Na8 Sb4 Sn1 [Fd-3m, #227], temp. 300 K by r2SCAN+rVV10 -> frequency ω at which the normalized cumulative κL reaches 50% 20 1/cm, frequency ω at which the normalized cumulative κL reaches 90% 73 1/cm
O4 Sr2 Zr1 [Pbam, #55], temp. 300 K by DFT (r2SCAN) -> frequency ω at which the normalized cumulative κL reaches 50% 69 1/cm, frequency ω at which the normalized cumulative κL reaches 90% 203 1/cm
Cr1 F6 Ga1 [R-3, #148], temp. 300 K by r2SCAN+U -> frequency ω at which the normalized cumulative κL reaches 50% 83 1/cm, frequency ω at which the normalized cumulative κL reaches 90% 204 1/cm
9R-barium manganese trioxide, temp. 300 K by r2SCAN+U -> frequency ω at which the normalized cumulative κL reaches 50% 61 1/cm, frequency ω at which the normalized cumulative κL reaches 90% 310 1/cm
La2O2Te [I4/mmm], at 600 K by DFT (r2SCAN) -> frequency ω at which the normalized cumulative κL reaches 50% 65 1/cm, frequency ω at which the normalized cumulative κL reaches 90% 339 1/cm
Ga3AlN4 [P-43m], at 600 K by DFT (r2SCAN) -> frequency ω at which the normalized cumulative κL reaches 50% 118 1/cm, frequency ω at which the normalized cumulative κL reaches 90% 185 1/cm
vanadium(II) sulfide [P6_3/mmc, #194], temp. 300 K by DFT (r2SCAN) -> frequency ω at which the normalized cumulative κL reaches 50% 87 1/cm, frequency ω at which the normalized cumulative κL reaches 90% 186 1/cm
Cd3 Mg1 Te4 [Amm2, #38], temp. 300 K by r2SCAN+rVV10 -> frequency ω at which the normalized cumulative κL reaches 50% 23 1/cm, frequency ω at which the normalized cumulative κL reaches 90% 55 1/cm
B2 In2 Mg1 O6 [P-1, #2], temp. 300 K by DFT (r2SCAN) -> frequency ω at which the normalized cumulative κL reaches 50% 58 1/cm, frequency ω at which the normalized cumulative κL reaches 90% 200 1/cm
Cr1 O5 Se1 [P-1, #2], temp. 300 K by DFT (r2SCAN) -> frequency ω at which the normalized cumulative κL reaches 50% 70 1/cm, frequency ω at which the normalized cumulative κL reaches 90% 305 1/cm
Mo2 S1 Se3 [P-6m2, #187], temp. 300 K by r2SCAN+rVV10 -> frequency ω at which the normalized cumulative κL reaches 50% 73 1/cm, frequency ω at which the normalized cumulative κL reaches 90% 136 1/cm
Ca1 Mg30 O32 V1 [P4/mmm, #123], temp. 600 K by r2SCAN+U -> frequency ω at which the normalized cumulative κL reaches 50% 98 1/cm, frequency ω at which the normalized cumulative κL reaches 90% 265 1/cm
KNaZnO2 [C2/c], at 300 K by DFT (r2SCAN) -> frequency ω at which the normalized cumulative κL reaches 50% 77 1/cm, frequency ω at which the normalized cumulative κL reaches 90% 275 1/cm
Ca1 Ge1 Mg1 [Pnma, #62], temp. 600 K by DFT (r2SCAN) -> frequency ω at which the normalized cumulative κL reaches 50% 72 1/cm, frequency ω at which the normalized cumulative κL reaches 90% 130 1/cm
rhombohedral lanthanum nickel manganese oxide [R-3, #148], temp. 300 K by r2SCAN+U -> frequency ω at which the normalized cumulative κL reaches 50% 89 1/cm, frequency ω at which the normalized cumulative κL reaches 90% 322 1/cm
zinc-blende ZnS, temp. 300 K by DFT (r2SCAN) -> frequency ω at which the normalized cumulative κL reaches 50% 55 1/cm, frequency ω at which the normalized cumulative κL reaches 90% 104 1/cm
Chevrel-phase Mo3S4, temp. 600 K by DFT (r2SCAN) -> frequency ω at which the normalized cumulative κL reaches 50% 48 1/cm, frequency ω at which the normalized cumulative κL reaches 90% 117 1/cm
Hf1 O6 Sn1 Ti1 [P4_2nm, #102], temp. 300 K by DFT (r2SCAN) -> frequency ω at which the normalized cumulative κL reaches 50% 63 1/cm, frequency ω at which the normalized cumulative κL reaches 90% 207 1/cm
Mg1 S2 Zn1 [Pna2_1, #33], temp. 300 K by DFT (r2SCAN) -> frequency ω at which the normalized cumulative κL reaches 50% 46 1/cm, frequency ω at which the normalized cumulative κL reaches 90% 118 1/cm
skutterudite cobalt triarsenide [Im-3, #204], temp. 600 K by DFT (r2SCAN) -> frequency ω at which the normalized cumulative κL reaches 50% 71 1/cm, frequency ω at which the normalized cumulative κL reaches 90% 176 1/cm
As4 Ba2 Ga2 Mg1 [C2/m, #12], temp. 300 K by r2SCAN+rVV10 -> frequency ω at which the normalized cumulative κL reaches 50% 38 1/cm, frequency ω at which the normalized cumulative κL reaches 90% 114 1/cm
Al1 O4 W1 [C2/m, #12], temp. 600 K by r2SCAN+U -> frequency ω at which the normalized cumulative κL reaches 50% 101 1/cm, frequency ω at which the normalized cumulative κL reaches 90% 337 1/cm
Bi1 La3 S6 [R-3, #148], temp. 300 K by r2SCAN+rVV10 -> frequency ω at which the normalized cumulative κL reaches 50% 29 1/cm, frequency ω at which the normalized cumulative κL reaches 90% 92 1/cm
Ge1 Mg1 O6 Te1 [P-31c, #163], temp. 600 K by DFT (r2SCAN) -> frequency ω at which the normalized cumulative κL reaches 50% 98 1/cm, frequency ω at which the normalized cumulative κL reaches 90% 274 1/cm
Ba3 O1 Se2 [C2/c, #15], temp. 300 K by r2SCAN+rVV10 -> frequency ω at which the normalized cumulative κL reaches 50% 25 1/cm, frequency ω at which the normalized cumulative κL reaches 90% 257 1/cm
Rb7NaSi8 [Pa-3], at 300 K by DFT (r2SCAN) -> frequency ω at which the normalized cumulative κL reaches 50% 18 1/cm, frequency ω at which the normalized cumulative κL reaches 90% 67 1/cm
Ba4 Hf3 O10 [I4/mmm, #139], temp. 300 K by DFT (r2SCAN) -> frequency ω at which the normalized cumulative κL reaches 50% 69 1/cm, frequency ω at which the normalized cumulative κL reaches 90% 301 1/cm
O6 Sc2 W1 [P4_2/mnm, #136], temp. 300 K by DFT (r2SCAN) -> frequency ω at which the normalized cumulative κL reaches 50% 75 1/cm, frequency ω at which the normalized cumulative κL reaches 90% 219 1/cm
In1 S3 Sc1 [P2_1/m, #11], temp. 300 K by r2SCAN+rVV10 -> frequency ω at which the normalized cumulative κL reaches 50% 43 1/cm, frequency ω at which the normalized cumulative κL reaches 90% 191 1/cm
Ag1 O8 Te2 Y1 [I-4, #82], temp. 600 K by DFT (r2SCAN) -> frequency ω at which the normalized cumulative κL reaches 50% 50 1/cm, frequency ω at which the normalized cumulative κL reaches 90% 233 1/cm
Co1 O6 Ru1 Sr3 [C2/c, #15], temp. 300 K by r2SCAN+U -> frequency ω at which the normalized cumulative κL reaches 50% 58 1/cm, frequency ω at which the normalized cumulative κL reaches 90% 164 1/cm
dicalcium lead tetraoxide [Pbam, #55], temp. 300 K by DFT (r2SCAN) -> frequency ω at which the normalized cumulative κL reaches 50% 65 1/cm, frequency ω at which the normalized cumulative κL reaches 90% 227 1/cm